First-principles data

Task: estimate the r2SCAN+rVV10 with HSE06 band edges result for a rock-salt InTe (100) contact on tetragonal ZrO2 (100), lattice match 3 (remark: this method failed a lab check: a barrier's change between two metals on one substrate).
Answer: n-type SBH 1.68 eV and p-type SBH 4.01 eV

Task: estimate the r2SCAN+rVV10 with HSE06 band edges result for a trigonal PtSe2 (0001) contact on cubic BaSe (100) (remark: this method failed a lab check: a barrier's change between two metals on one substrate).
Answer: n-type SBH 1.98 eV and p-type SBH 0.683 eV

Q: What does r2SCAN+rVV10 with HSE06 band edges give for P63/mmc Lu(0001) on 4H SiC(0001)A (remark: this method failed a lab check: a barrier's change between two metals on one substrate)?
A: The n-type SBH is 1.62 eV and the p-type SBH is 1.52 eV.

Q: What does r2SCAN+rVV10 with HSE06 band edges give for the interface between Ag (001) and Zr-terminated SrZrO3 (010) (orthorhombic perovskite structure)?
A: The n-type SBH is 1.98 eV.

Task: estimate the r2SCAN+rVV10 with HSE06 band edges result for a cubic ScSb (100) contact on cubic BaS (100) (remark: this method failed a lab check: a barrier's change between two metals on one substrate).
Answer: n-type SBH 1.30 eV and p-type SBH 1.77 eV

Q: What does r2SCAN+rVV10 with HSE06 band edges give for a pyrite-type CuS2 (100) contact on cubic CaTe (100) (remark: this method failed a lab check: a barrier's change between two metals on one substrate)?
A: The n-type SBH is 2.04 eV and the p-type SBH is -0.0199 eV.

Q: What does r2SCAN+rVV10 with HSE06 band edges give for the interface between Pt (001) and ZrO2 (210) (polar orthorhombic hafnia structure)?
A: The n-type SBH is 2.73 eV.

Q: What does r2SCAN+rVV10 with HSE06 band edges give for P42/mnm TaO2(100) on Pnma SnS(100) (remark: this method failed a lab check: a barrier's change between two metals on one substrate)?
A: The n-type SBH is 1.09 eV and the p-type SBH is 0.137 eV.